Computed values

linear response in r²SCAN predicts that HfTa2Nb5 (P4/mmm, tetragonal) has an electron-phonon coupling λ of 1.88. r²SCAN+rVV10 gives a Hg3CdTe4(100) slab (P-43m, cubic) a surface energy of 0.23 J/m². r²SCAN predicts that Y3As2Se (Immm, orthorhombic) has a root-mean-square Fermi velocity of 7.90 10⁵ m/s, a plasma frequency along a of 3.79 eV, a plasma frequency along b of 4.41 eV and a plasma frequency along c of 4.19 eV. r²SCAN gives CaLu2Mg2Ti3O12 (I4_1/acd, tetragonal) a shear modulus of 71 GPa and a Young's modulus of 184 GPa. r²SCAN predicts that an AgAu2Ge2Si3P6(001) slab (I-42m, tetragonal) (remark: may be polar) has a surface energy of 0.94 J/m². r²SCAN predicts that CaGdTiNbO7 (Imma) has a bulk modulus of 178 GPa. r²SCAN gives LuBeAsTe (P3m1, trigonal) a volume of 22.6 Å³ per atom. r²SCAN gives a LuYCo4(01-12) slab (P-3m1, trigonal) a surface energy of 1.61 J/m². r²SCAN+rVV10 gives MgCdHf2N4 (R3m, rhombohedral) a volume of 12.6 Å³ per atom. r²SCAN+U gives Cu2MgO4 (P2/m, monoclinic) a density of 4.12 g/cm³ and an energy above competing phases of 173 meV/atom. r²SCAN gives AcPtSb (P6_3/mmc, hexagonal) an energy of formation of -1.32 eV per atom. r²SCAN predicts that Be2Si5N8 (Pmn2_1, orthorhombic) has an energy of formation of -1.26 eV per atom.